{"formula": "HI adsorbed on I-precovered (5.6 nm⁻²) Al-terminated RuAl(100)", "case": "periodic surface cell of 1.07 square nanometres", "xc": "r²SCAN+rVV10//rev-vdW-DF2", "remark": "the same calculation in rev-vdW-DF2 missed its lab check on clean surfaces; an adsorbed state may be short-lived", "energy of adsorption (negative = exothermic) [eV]": -0.52}
{"formula": "CH3OH adsorbed on Ru(10-15) precovered with 2.2 tmm per nm²", "case": "1.35 nm² cell, tmm: trimethylenemethane", "xc": "RPBE//rev-vdW-DF2", "remark": "the same calculation in rev-vdW-DF2 missed its lab check on clean surfaces; the layer rearranges into a lower form than its reference; the layer has a lower arrangement that the search missed; the search may have missed a lower arrangement of the layer", "energy of adsorption (negative = exothermic) [eV]": -0.10, "ΔE_ads relative to the clean surface (positive = weaker adsorption) [eV]": 0.31}
{"formula": "Si2Cl6 on clean GaAs(110)", "case": "intact molecule, surface coverage 0.74 nm^-2", "xc": "r²SCAN+rVV10 in VASP", "remark": "this method missed its lab check; at best metastable, as a reacted form is lower in r2SCAN+rVV10", "adsorption energy, defined as E(adsorbate/surface) − E(surface) − E(free adsorbate) [eV]": -0.63}
{"formula": "AlH3(N(CH3)3) adsorbed at the mixed Al–Ir termination of IrAl(110) in the presence of 2.9 pre-adsorbed CH2CHCH2 per nm²", "case": "periodic surface cell of 1.02 square nanometres", "xc": "rev-vdW-DF2", "remark": "this method missed its lab check on clean surfaces; a bond is so stretched that an adsorbate may be little more than its pieces", "energy of adsorption (negative = exothermic) [eV]": -2.94}